{"formula": "CsCuSe3Zn2", "sg": "P42/mmc", "xc": "HSE06", "calculated energy gap [eV]": 1.38}